Simulation summary

Calculations on NH3 on the clean Ti-terminated TiN(111) surface (coverage 1.08 per nm², intact) with vdW-DF2 yield a min. d(N–Ti), adsorbate N to surface Ti of 2.31 Å.